Simulation summary

HfZrO4 (Cmmm), Re on Zr's site by G0W0@r2SCAN + r2SCAN relaxation energies (remark: spin-orbit coupling matters here, and is left out; less sure for a partly filled d or f shell; a charge may not be stable; the carriers may be the host's own; the host's gap may be too narrow; not converged with the cell's size; not checked against measurements) -> (-2/-3) defect level above the top of the valence band 5.49 eV
θ-Al2O3 (C2/m), Ga on Al's site next to a vacancy of O, in its lowest form at each charge by DD-r2SCAN (remark: not checked against measurements) -> (0/-1) defect level above the top of the valence band 7.65 eV, pressure coefficient of the (0/-1) transition level relative to the valence band maximum 17 meV/GPa, shift per unit pressure of the (0/-1) trap depth measured from the conduction band edge, EC − ET 29 meV/GPa
wurtzite CdSe, Pd in an interstitial position by DD-RSH-CAM (remark: a lower state may be missing; spin-orbit coupling matters here, and is left out; less sure for a partly filled d or f shell; this method missed its lab check) -> (+1/0) defect level above the top of the valence band 0.90 eV, (+1/0) defect level below the bottom of the conduction band 1.20 eV
bixbyite In2O3 (Ia-3), Ga–N defect pair (Ga_{In}–N_{O}), most stable configuration of each charge state by r2SCAN (remark: its two charges lie on unlike sites or axes; not checked against measurements) -> (+1/0) defect level above the top of the valence band 1.00 eV, pressure coefficient of the (+1/0) transition level relative to the valence band maximum -11 meV/GPa, shift per unit pressure of the (+1/0) trap depth measured from the conduction band edge, EC − ET 45 meV/GPa
an extra Co atom in amorphous Zn2SiO4, mean over cells' lowest sites by DD-PBE0 on r2SCAN geometries (remark: not checked against measurements; a learned potential made the glass; charge or spin leaves the guest in some cells; an electronic state is unsure; this method may prefer other sites) -> (+2/0) defect level above the top of the valence band 4.44 eV, (0/-1) defect level above the top of the valence band 5.31 eV
cubic diamond (C), Mg–S defect pair (Mg_{C}–S_{C}), most stable configuration of each charge state by HSE06 -> (+1/0) defect level above the top of the valence band 1.04 eV, pressure coefficient of the (+1/0) transition level relative to the valence band maximum 5 meV/GPa, shift per unit pressure of the (+1/0) trap depth measured from the conduction band edge, EC − ET 1 meV/GPa
Al5Y3O12 garnet, Ni on the Y site by HSE06 (remark: less sure for a partly filled d or f shell; the host's gap may be too narrow; this method missed its lab check) -> (+1/0) defect level above the top of the valence band 0.93 eV, (+1/0) defect level below the bottom of the conduction band 5.35 eV, (0/-1) defect level above the top of the valence band 1.30 eV, (0/-1) defect level below the bottom of the conduction band 4.99 eV, (-1/-2) defect level above the top of the valence band 5.17 eV, (-1/-2) defect level below the bottom of the conduction band 1.11 eV
ceria (CeO2), Ir on the Ce site by DD-RSH-CAM (remark: spin-orbit coupling matters here, and is left out; less sure for a partly filled d or f shell; r2SCAN misplaces the host's 4f levels; a charge may not be stable) -> (-1/-2) defect level above the top of the valence band 3.18 eV, (-1/-2) defect level below the bottom of the conduction band 1.95 eV, (-2/-3) defect level above the top of the valence band 3.38 eV, (-2/-3) defect level below the bottom of the conduction band 1.75 eV
rutile GeO2 (P4_2/mnm), Ir on the Ge site by r2SCAN with HSE06 band edges (remark: spin-orbit coupling matters here, and is left out; less sure for a partly filled d or f shell; the host's gap may be too narrow) -> (+2/+1) defect level above the top of the valence band 0.41 eV, (+2/+1) defect level below the bottom of the conduction band 3.35 eV, (+1/0) defect level above the top of the valence band 1.71 eV, (+1/0) defect level below the bottom of the conduction band 2.05 eV, (0/-1) defect level above the top of the valence band 3.07 eV, (0/-1) defect level below the bottom of the conduction band 0.68 eV
monoclinic ZrO2 (P21/c), N on O's site next to Sr on Zr's site, in its lowest form at each charge by r2SCAN (remark: not checked against measurements) -> (+3/+2) defect level above the top of the valence band 0.60 eV, pressure coefficient of the (+3/+2) transition level relative to the valence band maximum 18 meV/GPa, shift per unit pressure of the (+3/+2) trap depth measured from the conduction band edge, EC − ET -17 meV/GPa
monoclinic HfO2 (P21/c), Nb on Hf's site next to Si on Hf's site, in its lowest form at each charge by r2SCAN (remark: its two charges lie on unlike sites or axes; not checked against measurements) -> (0/-1) defect level above the top of the valence band 3.64 eV, pressure coefficient of the (0/-1) transition level relative to the valence band maximum -20 meV/GPa, shift per unit pressure of the (0/-1) trap depth measured from the conduction band edge, EC − ET 26 meV/GPa
Al7BN8 (Cm), Ar in an interstitial position, atomically ordered alloy by HSE06 (remark: the carriers may be the host's own; a lower state may be missing; a charge may not be stable; the host's gap may be too narrow; this method missed its lab check) -> (0/-1) defect level above the top of the valence band 3.83 eV, (0/-1) defect level below the bottom of the conduction band 1.22 eV, (-1/-2) defect level above the top of the valence band 3.98 eV, (-1/-2) defect level below the bottom of the conduction band 1.06 eV
hexagonal GaN, Ca–P defect pair (Ca_{Ga}–P_{N}), μ_tot(q = +3) = 0 μB, μ_tot(q = +2) = 1 μB, q = +3 in a metastable atomic configuration by HISS (remark: it has rearranged away from the named sites; one charge is never the lowest (negative U); the same atoms are lower as another defect; this method missed its lab check) -> (+3/+2) defect level above the top of the valence band 0.35 eV, (+3/+2) defect level below the bottom of the conduction band 3.71 eV
diamond cubic Si (Fd-3m), S–Te defect pair (S_{Si}–Te_{Si}), overall spin moment 0 μB when the defect charge is +2, 1 μB when it is +1 by r2SCAN (remark: depends on the cell's size; this method missed its lab check) -> (+2/+1) defect level above the top of the valence band 0.46 eV, (+2/+1) defect level below the bottom of the conduction band 0.31 eV
CdI2-type HfS2, Au on the Hf site by r2SCAN+rVV10 with HSE06 band edges (remark: spin-orbit coupling matters here, and is left out; less sure for a partly filled d or f shell; a charge may not be stable) -> (+1/0) defect level above the top of the valence band 0.60 eV, (+1/0) defect level below the bottom of the conduction band 1.26 eV
BiSbTe3 (P2/m), As in an interstitial position, atomically ordered alloy by r2SCAN+rVV10 with HSE06 band edges (remark: an unsure finite-size correction; a lower state may be missing; spin-orbit coupling matters here, and is left out; this method missed its lab check) -> (+3/-1) defect level above the top of the valence band 0.32 eV, (+3/-1) defect level below the bottom of the conduction band 0.29 eV
adsorbed Ni atom on suspended monolayer GeS with the puckered, black-phosphorus-like structure by r2SCAN+rVV10 (remark: the same atoms are lower as another defect; such values missed their lab check) -> (+1/0) defect level above the top of the valence band 0.16 eV, (+1/0) defect level below the bottom of the conduction band 1.82 eV, position of the +1/0 defect transition level relative to E_vac -5.17 eV, (0/-1) defect level above the top of the valence band 1.49 eV, (0/-1) defect level below the bottom of the conduction band 0.49 eV, position of the 0/-1 defect transition level relative to E_vac -3.84 eV
MgZn7Se8 (F-43m), Cr on Zn's site, an ordered alloy, on the 4b site with 4 Se neighbours at a mean 2.47 Å by r2SCAN with HSE06 band edges (remark: less sure for a partly filled d or f shell; the host's gap may be too narrow; this method missed its lab check) -> (+1/0) defect level above the top of the valence band 0.85 eV, (+1/0) defect level below the bottom of the conduction band 1.65 eV, (0/-1) defect level above the top of the valence band 2.09 eV, (0/-1) defect level below the bottom of the conduction band 0.41 eV
B1 MgO, Mg vacancy, overall spin moment 4 μB when the defect charge is +2, 3 μB when it is +1 by HISS (remark: the spin is unsure; this method missed its lab check) -> (+2/+1) defect level above the top of the valence band 0.52 eV, (+2/+1) defect level below the bottom of the conduction band 7.29 eV
ordered In0.125Al0.875N (Cm), Pd on the In site, atomically ordered alloy by G0W0@r2SCAN + r2SCAN relaxation energies (remark: less sure for a partly filled d or f shell; a charge may not be stable; an unsure finite-size correction; the host's gap may be too narrow; not converged with the cell's size; not checked against measurements) -> (-2/-3) defect level above the top of the valence band 4.58 eV
interstitial O in amorphous Ga-Zn oxide (Ga:Zn = 2:1), mean over sites by HSE06 (remark: a learned potential made the glass; not checked against measurements, and a related check on crystals missed) -> (0/-2) defect level above the top of the valence band 1.45 eV
4H-SiC (P63mc), Al on Si's site next to interstitial H, on the quasi-cubic site of Si, net spin 1 μB at charge -1 and 0 μB at charge -2 by r2SCAN (remark: one charge is never the lowest (negative U); the pair isn't bound at some charges; this method missed its lab check) -> (-1/-2) defect level above the top of the valence band 1.23 eV, (-1/-2) defect level below the bottom of the conduction band 1.37 eV
InAl3P4 (P-43m), Na on In's site, an ordered alloy by DD-RSH-CAM -> (+1/0) defect level above the top of the valence band 0.37 eV, (+1/0) defect level below the bottom of the conduction band 2.18 eV, (0/-1) defect level above the top of the valence band 0.81 eV, (0/-1) defect level below the bottom of the conduction band 1.74 eV, (-1/-2) defect level above the top of the valence band 1.19 eV, (-1/-2) defect level below the bottom of the conduction band 1.36 eV
wurtzite ZnO, Ag–Na defect pair (Ag_{Zn}–Na_{Zn}), most stable configuration of each charge state by HSE06 (remark: not checked against measurements) -> (0/-1) defect level above the top of the valence band 0.69 eV, pressure coefficient of the (0/-1) transition level relative to the valence band maximum -6 meV/GPa, shift per unit pressure of the (0/-1) trap depth measured from the conduction band edge, EC − ET 22 meV/GPa